* ClO4SSc in Pnma, no. 62: r²SCAN+rVV10 net spin moment 0.00 μB per atom
* F4NiSn in Fdd2, no. 43: r²SCAN+U net spin moment 0.00 μB per atom
* Cl6CrMnTl2 in I4/mmm, no. 139: r²SCAN+rVV10 net spin moment 0.00 μB per atom
* BeScSi in P-62m, no. 189: r2SCAN meta-GGA net spin moment 0.00 μB per atom
* Ga2Gd2Mg in P4/mbm, no. 127: r2SCAN meta-GGA net spin moment 0.00 μB per atom
* alpha-Mg3Bi2 in P-3m1: r²SCAN+rVV10 net spin moment 0.00 μB per atom
* B2CaO6V in P-1, no. 2: r2SCAN meta-GGA (remark: the magnetic order is undecided) net spin moment 0.10 μB per atom
* HgLa5N2 in Cmmm, no. 65: r2SCAN meta-GGA net spin moment 0.00 μB per atom
* Pt2Sb in Cmc21, no. 36: r2SCAN meta-GGA net spin moment 0.00 μB per atom
* CoNiSe2Tl in P4/nmm, no. 129: r2SCAN meta-GGA net spin moment 0.27 μB per atom
* Mn2O6Ru in P42/mnm, no. 136: r²SCAN+U net spin moment 0.44 μB per atom
* Cr4CuGaO8 in F-43m, no. 216: r²SCAN+U net spin moment 0.00 μB per atom